Calculated properties

Q: What does RPA@r2SCAN give for hcp Au [P6₃/mmc] (relaxed from hcp)?
A: The E − E_fcc is 7.26 meV per atom.